Computed values

| formula | space group | functional | remark | result |
|---|---|---|---|---|
| NiRu3Ir12 | P4/mmm | r²SCAN | metallic, and in good metals electrons carry most of the heat | ratio of bulk to shear moduli (K/G) 1.58; longitudinal speed of sound 5.73 km s⁻¹; transverse sound velocity 3.35 km s⁻¹; Debye-averaged speed of sound 3.72 km s⁻¹; T_Debye 460 K; κL,min 1.2 W m-1 K-1 |
| Na2Mn2OSe2 | I4/mmm | r²SCAN | - | Mn–O nearest-neighbor distance 2.08 Å; Na–O nearest-neighbor distance 2.54 Å; Mn–Se nearest-neighbor distance 2.82 Å |
| K2PdAt4 | P4/mmm | r²SCAN+rVV10 | - | Pd–At nearest-neighbor distance 2.73 Å; K–At nearest-neighbor distance 3.69 Å |
| LiScMgPt | F-43m | r²SCAN | - | unscreened free-carrier plasma energy ħω_p 3.83 eV; lowest volume plasmon energy Ep 12.17 eV; solar absorptance of an opaque sample 48 %; luminous transmittance T_lum for a 10 nm thin film 26 %; average interband ε₂ between 800 and 2500 nm 24 |
| Au2NiAl | P4mm | r²SCAN | - | average interband ε₂ between 800 and 2500 nm 38 |
| Cs4ZnGe2O7 | P-1 | r²SCAN | - | electron effective mass m* 0.45 m_0 |
| Y2RhCuGa4 | Amm2 | r²SCAN | - | DOS at the Fermi level 0.38 per eV per atom |
| Y2Ni2Ga | Cmmm | r²SCAN | - | V/N 18.9 Å³ per atom |
| Fe3Al9Si | P6_3/mmc | r²SCAN | - | total magnetic moment per atom 0.00 Bohr magnetons per atom |
| V4GaSn | P4/mmm | r²SCAN | - | resistivity–mean free path product along the worst axis 131 ×10⁻¹⁶ Ω m² |
| C6H4BF3O2 | P-1 | r²SCAN+rVV10 | - | O 2p electron count per atom (filled states) 4.9; occupied O 2p band center relative to the valence band maximum -4.54 eV; F 2p electron count per atom (filled states) 5.2; occupied F 2p band center relative to the valence band maximum -6.04 eV |
| C36H26N8 | P-1 | HSE | - | theoretical energy band gap 2.52 eV |